## Co adatom on Au(100)
r2SCAN+rVV10 results
remark: this method missed its lab check on metal adatoms
E$_{ads}$ (vs. isolated atom, negative = bound): -3.750 eV

## AlV$_2$C (space group P6$_3$/mmc, hexagonal), Bi incorporated on the vanadium sublattice (Bi$_{V}$)
DFT-r2SCAN results
Bi magnetic moment: 0 μ_B
relaxation volume ΔV$_{rel}$: 15.1 Å³
nearest Bi–Al separation: 2.64 Å
nearest Bi–C separation: 2.65 Å
nearest Bi–V separation: 2.98 Å

## decomposition of SiH$_4$* to SiH$_3$* + H* over silicon-terminated CoSi$_2$(111) with preadsorbed cobalt (5.4 atoms/nm²), lateral cell area: 1.12 nm²
RPBE//rev-vdW-DF2 results
remark: an adsorbed state may be short-lived; it may split as it lands; no saddle was found on the path
maximum energy along the proposed reaction path, relative to the adsorbed reactant: 0.08 eV

## initially bare W(110), after adding 14.2 F per nm², one impact of a neutral 15 eV Ar atom, incident along the normal, aimed at a point 0.1 Å from the highest atom, which is F, on a line that passes 0.08 Å from F 1.6 Å above the top and 1.37 Å from W at the top, slab at 0 K, at the moment of the greatest force on the projectile
RPBE on r2SCAN geometries results
remark: not checked against measurements; one trajectory, not a mean
potential energy relative to the slab at rest and the projectile at infinity: 6.88 eV

## clean monoclinic ZrO$_2$($\bar{1}$11) surface, band of the antisymmetric Si-C stretch of CH3 bonded to Si (mixed with the rock of CH3 bonded to Si; 2 modes per cell) at the reacting site after the step SiMe3(NMe2) → SiMe3* + NMe2*, A$_{cell}$ = 1.3 nm²
r2SCAN+rVV10 results
remark: the product may have lower forms
average interatomic distance in the bonds that stretch: 1.867 Å
Cartesian IFC between the bonded atoms in the bond direction: 14.8 eV/Å²
contribution of the assigned motion to the band: 53 %

## Si$_3$H$_8$(ads) → SiH$_3$SiH$_2$SiH$_2$(ads) + H(ads) over Cp-precovered (1.9 per nm²) Co/Si-terminated CoSi(100), lateral cell area: 1.56 nm²
rev-vdW-DF2 results
remark: this method missed its lab check on clean surfaces' barriers; an adsorbate has partly split
E$_a$ of the reverse step, with the products adsorbed apart as the reference: 0.69 eV

## tetragonal P42/nmc ZrO$_2$ with Sc and V substituting 3.12% and 3.12% of the cations, respectively, no applied stress, one SQS realization with cell contents Zr$_{30}$ScVO$_{64}$
HSE06 on r2SCAN+rVV10 geometries results
remark: not checked against measurements
theoretical bandgap energy (counting any defect levels): 4.1 eV

## gas-phase dissociative electron attachment e⁻ + AsMe2(tBu) → AsMe2⁻ + tBu
PBE0-D3(BJ)//ωB97X-D3(BJ) results
remark: not checked against measurements
E$_{th}$ (thermochemical, 0 K): 1.73 eV

## amorphous mixed oxide of indium, gallium and zinc in the atomic proportions 1:4:1, Ga atom (neighbours O at 1.85, 1.88 and 1.89 Å; H at 1.60 Å; nearest metal In at 3.04 Å; 1.6 Å from the defect) at an O vacancy holding one H (charge 0; as H on metal; the missing O was bonded to 2 Ga and 1 Zn; nearest metals Ga at 1.8 Å, Ga at 1.9 Å, Zn at 2.1 Å, Zn at 3.5 Å and In at 3.7 Å)
LAK on r2SCAN geometries results
remark: not checked against measurements; a learned potential made the glass; it may ionize in a larger cell; the isotropic part lacks core polarization; this form is never the stable one in HSE06
isotropic ⁶⁹Ga hyperfine interaction A$_{iso}$: 1322 MHz
gallium-69 principal hyperfine value of least magnitude: 1290 MHz
intermediate-magnitude principal component of the gallium-69 hyperfine interaction: 1291 MHz
⁶⁹Ga hyperfine tensor eigenvalue of greatest magnitude: 1385 MHz

## bare Rh(111) surface, Cl atom (bonded to 3 Rh of the surface) of the adsorbed product of the step TaCl5 → TaCl4* + Cl*, adsorbed at a surface density of 1.01 × 10¹⁴ per cm²
r2SCAN ΔSCF on r2SCAN+rVV10 geometries results
remark: not checked against measurements; the product may have lower forms
ΔE$_B$(Cl 2p3/2) + Φ(adsorbate-free surface), relative to the average over 5 Cl bonded to Ta in gaseous TaCl$_5$: -2.31 eV
initial-state part of the Cl 2p3/2 shift (relative to Cl bonded to Ta in gaseous TaCl5, a mean over 5 such atoms, after adding the adsorbate-free surface's work function): 0.60 eV
final-state (screening) part of the Cl 2p3/2 shift (relative to Cl bonded to Ta in gaseous TaCl5, a mean over 5 such atoms, after adding the adsorbate-free surface's work function): -2.91 eV

## diamond cubic Si (space group Fd$\bar{3}$m, cubic), Au–Bi defect pair (Au$_{Si}$–Bi$_{Si}$), charge -1, spin 1/2, about C1 symmetry, nucleus: Au with 3 Si at 2.35 to 2.38 Å and 1 Bi at 2.78 Å, part of the defect, 2.38 Å from the atom with the most spin
PBEsol on HSE06 geometries results
site spin magnetisation (Voronoi-cell integration): 0.143 electrons

## orthorhombic Pmc2₁ MgZnO$_2$ with Sb at 2.6×10²¹ cm⁻³ on 12.5% of Mg sites, ordered (non-random) alloy, ordered array of neutral dopants, undoped-host r2SCAN cell, site point group Cs, SOC off
TASK on r2SCAN geometries results
remark: not checked against measurements; the host is distorted throughout the cell; another form is close in energy, and other methods may prefer it
theoretical second-lowest majority-spin in-gap impurity band, mean energy above the VBM: 3.24 eV
theoretical E$_{min}$ − E$_{VBM}$ of the second-lowest majority-spin impurity band in the gap: 3.18 eV
theoretical upper band edge of the second-lowest majority-spin defect band in the gap, relative to the valence band top: 3.29 eV
electron occupancy of the next-to-lowest majority-spin impurity band in the gap: 100 %
share on Sb of the second-lowest majority-spin impurity band in the gap: 53 %
contribution from atoms neighbouring the Sb impurity to the second-lowest-lying majority-spin defect band in the gap: 29 %

## a bilayer of ZrSSe (Se-Zr-S from the bottom) on HfSe2 sliding from AbC AcB to AbC BaC stacking, sites lettered from the bottom, anions in capitals, strained to a common lattice
DFT (LDA) results
remark: not checked against measurements; rough, as the gap is nearly or fully closed; the LDA lacks long-range dispersion
E$_b$ in AbC BaC stacking: 12.14 meV/Å^2

## tetragonal GeO$_2$, Cr incorporated on the Ge sublattice (Cr$_{Ge}$), charge -1, spin 3/2, about D2h symmetry, nucleus: Cr with 6 O at 1.94 to 1.97 Å, part of the defect and with the most spin
PBEsol on HSE06 geometries results
remark: transition-metal guests' couplings missed their lab check; the orbital term is left out, and may be large
⁵³Cr isotropic hyperfine parameter a: 27.2 MHz
b(⁵³Cr) (hyperfine convention A∥ = a$_{iso}$ + 2b): 1.04 MHz

## aqueous equilibrium [MoO3(HPO4)]²⁻ + H3PO4 + H2O ⇌ [MoO2(HPO4)(H2PO4)(OH)(H2O)]²⁻, ligand, in any protonation state: phosphate
PBE0-D3(BJ)/SMD//B3LYP-D4 with no outer waters results
remark: not checked against measurements, and ωB97M-V/SMD's mean absolute error on binding constants is 9.3 log units
log K value for the reaction at 25 °C: 3.3

## the reaction Ru(cod)(CO)3* → Ru(CO)3* + cod* on Ru(0001) precovered with 7.5 O per nm², 1.59 nm² cell, cod: 1,5-cyclooctadiene
r2SCAN+rVV10//rev-vdW-DF2 results
remark: the same calculation in rev-vdW-DF2 missed its lab check on clean surfaces' barriers; the barrier may be far too high, as the path may not begin at the reactant's lowest pose; only an estimate, as no saddle converged
transition-state energy relative to the gas-phase reactant: -1.21 eV
transition-state energy relative to that on the clean surface, both referenced to the gas phase: 1.36 eV